Task: estimate the r²SCAN+SOC result for a $\mathrm{V_{Nb}}$[0] center in Al$_{2}$C$_{4}$NbTi$_{5}$ (P3m1, No. 156) (48-atom host supercell).
Answer: density of states within about 0.4 eV of the Fermi energy 0.334 states/eV per atom

Task: estimate the HSE06 hybrid DFT result for the ILaNiO$_{6}$(11$\bar{2}$0) surface (P312, No. 149) (film thickness 5.2 Å).
Answer: net magnetic moment μ 0.22 μB per atom

Q: What does MS1 give for Ba3Cu2Si4 (C2/m)?
A: The density of states within about 0.4 eV of the Fermi energy is 0.501 states/eV per atom.

Q: What does DFT (PBEsol) give for the (11-20) surface of RbCrF6 (R-3) (11.3 Å film)?
A: The net magnetic moment μ is 0.12 μB per atom.

Q: What does r2SCAN meta-GGA give for Y substituting for Ba (next to 5 Ba and 4 Ga) in Ba4AuGa (P4/mmm) (1 in 16)?
A: The ΔE$_{sub}$ is 0.11 eV.

Task: estimate the DFT (PBEsol) result for a $\mathrm{V_{Ni}}$[0] center (site 3 of 3) in CrNi$_{5}$Rh$_{2}$ (Pbam, No. 55) (32-atom host supercell).
Answer: density of states within about 0.4 eV of the Fermi energy 1.498 states/eV per atom, spin polarization around the Fermi energy -6.83 % and largest local spin magnetic moment μ$_{spin}$ 0.331 μB

Q: What does TASK give for BaO$_{9}$Si$_{4}$ (P$\bar{6}$c2, No. 188)?
A: The computed maximum bandgap in the neighbourhood of the Fermi energy is 6.936 eV and the computed energy of the lowest unoccupied state relative to the highest occupied state is 6.936 eV.

Q: What does r2SCAN meta-GGA give for a thin film exposing the (100) face of Ga$_{2}$OSc$_{4}$ (ca. 8 Å thick, in the ordered crystal's own setting, outermost Sc sites occupied by Al)?
A: The density of states within about 0.2 eV of the Fermi energy is 0.641 states/eV per atom.

Q: What does PBEsol+SOC give for a $\mathrm{N_{O}}$ center in Ba$_{2}$O$_{6}$SnTi (Fm$\bar{3}$m, No. 225) (1 in every 24 substituted)?
A: The net spin magnetisation per cell is 0.999 μB, the largest local spin magnetic moment μ$_{spin}$ is 0.469 μB and the highest atom-resolved orbital moment m$_{L}$ in absolute value is 0.024 μB.

Q: What does HSEsol give for the Ni$_{3}$Pt$_{2}$(110) surface (I4/mmm, No. 139) (film thickness 3.8 Å) (remark: doubtful: the cells may be in different spin or electronic states, so their differences needn't come from the stated change)?
A: The net magnetic moment μ is 0.79 μB per atom.

Q: What does DFT-LDA give for a $\mathrm{Ga_{In}}$ center in AlInMgTe$_{4}$ (I$\bar{4}$, No. 82) (1 in every 5 substituted) (remark: doubtful: it includes the strain energy of another functional's geometry)?
A: The ΔE$_{sub}$ is 0.05 eV.

Q: What does DFT (PBEsol) give for a thin film exposing the (100) face of InPt$_{4}$ (roughly 9 Å in thickness, a {310} face of the cubic parent, outermost platinum substituted with nickel)?
A: The avg. NN distance r$_{NN}$ is 2.610 angstrom, the thickness d from the bottommost to the topmost atom is 7.777 angstrom and the d$_{NN}$ between a substituted site and the rest of the film is 2.426 angstrom.

Q: What does HSE06 hybrid DFT give for CdCsGdSe$_{3}$ (Cmcm, No. 63)?
A: The computed maximum bandgap in the neighbourhood of the Fermi energy is 2.878 eV, the computed energy of the lowest unoccupied state relative to the highest occupied state is 2.878 eV and the largest local spin magnetic moment μ$_{spin}$ is 7.032 μB.
As measured, it has a band gap of 2.54 eV (single crystal, (001) face).

Q: What does DFT (PBEsol) give for the (010) surface of SrCa4O5 (C2/m) (3.4 Å film)?
A: The ionization potential is 3.69 eV.

Task: estimate the HSE06 hybrid DFT result for OPb (Fm$\bar{3}$m, No. 225).
Answer: computed energy gap 0.00 eV
Experiment gives OPb (phase not stated) a band gap of 2.8 eV.

Task: estimate the r2SCAN meta-GGA result for the NiP$_{2}$Zr$_{2}$(10$\bar{1}$0) surface (P6$_{3}$/mmc, No. 194) (film thickness 6.5 Å).
Answer: surface energy σ 2.18 J m-2